Computed values

With rVV10, we obtain for the Sn_Sb defect (site 2 of 3) in SbS [P3̄m1] (1 in 24) a lattice parameter along the a axis of 4.051 Å, a lattice constant c of 22.33 Å, an average distance from the dopant site to its 6 nearest neighbors of 2.923 Å and a relative change in mean atomic volume of 0.203 %.
With DFT (LDA), we obtain for the (010) surface of InAl3As3Sb [Cm] (4.2 Å film) an electron affinity of 3.80 eV.
Calculations on the Fe_Zn defect (site 1 of 3) in ordered Hg₀.₄Zn₀.₆Se [Cm] (1 in 9) with DFT-HSE06 (remark: doubtful: it includes the strain energy of another functional's geometry) yield a substitution energy of 0.38 eV.
With PET-OMAD-S (machine-learned potential), we obtain for Tl2Ga2S3Te [Pm] a V/N of 24.5 Å³ per atom.
With HSE12s+SOC, we obtain for MoTa₃Si₂(110) [Fmm2] (8.7 Å film) (remark: doubtful: it includes the strain energy of another functional's geometry) a γ_surf of 2.69 J m-2.
Calculations on CoTiSi [P4/nmm] with DFT (LDA) yield a DOS near EF (about ±0.4 eV) of 0.760 states/eV per atom.
Calculations on the Y_La defect in PtLaBN [P4/nmm] (1 in 8) with r²SCAN+SOC yield a substitution energy of -0.06 eV.
With SevenNet-0 (machine-learned potential), we obtain for the Si_Sb defect (8-fold site) in Zn₂CaSb₂ [Amm2] (1 in 12) (remark: doubtful: it relaxed to a cell whose proportions differ from the given one's by over 8%) a substitution energy of 0.85 eV.
With DFT-r2SCAN, we obtain for the Se_Mo defect in cubic perovskite MoBaO₃ (25% Se) (remark: doubtful: the average over energy may be far from the value at the Fermi level itself, and can even change the other way) a DOS near EF (about ±0.4 eV) of 0.338 states/eV per atom.
Calculations on a neutral Mg vacancy (6-fold site) in Ba6Mg7 [R-3m] (26-atom cell) with DFT-r2SCAN yield a DOS near EF (about ±0.4 eV) of 1.052 states/eV per atom.
With PET-MAD-S 1.6 (machine-learned potential), we obtain for the neutral V_Zr defect (site 2 of 3) in MoNbZr₆C₈ [C2/m] (48-atom cell, from the pure elements) an E_f of 8.85 eV.
Calculations on the neutral Nᵢ defect in Zr₃Hf₂C₂N₃ [Cm] (30-atom cell) with DFT-HSE06 yield a DOS near EF (about ±0.4 eV) of 0.208 states/eV per atom.
Calculations on the neutral Cuᵢ defect in AlCrF₆ [R3̄] (32-atom cell) with DFT-r2SCAN (remark: doubtful) yield a theoretical widest DOS gap near the Fermi level EF of 1.133 eV.
With r²SCAN+SOC, we obtain for Sn₂RhLa(001) [Cmcm] (9.2 Å film) a workfunction of 4.10 eV.
With DFT-r2SCAN, we obtain for a neutral Mg interstitial in Mg2Au3Ag4 [C2/m] (36-atom cell) (remark: doubtful: a label or description may not fit the structure that was computed) a largest host-atom relaxation distance of 2.843 Å.
With SevenNet-l3i5 (machine-learned potential), we obtain for the Al_Cd defect (next to 4 Te) in Hg₂Cd₃STe₄ [P1] (1 in 9) a substitution energy of -0.11 eV.